According to PBEsol, InGa4N5 [R3m] (-3% biaxial strain in the (0001) plane) has an average electron effective mass of 0.12 m_e.
According to PBE, MoAg [Cmmm] (+1.2% uniaxial strain along [100]) has a DOS within ~0.2 eV of EF of 0.695 states/eV per atom, an average Fermi velocity of 5.644 10⁵ m/s, an E_strained − E_unstrained of 0.346 meV/atom and an applied uniaxial stress (σ > 0 for tension) of 0.395 GPa.